At the r2SCAN+rVV10 level, GdBi₃₁O₁₆Se₃₂ (P4mm, tetragonal) shows an E_exf per unit area of 34.0 meV/Å².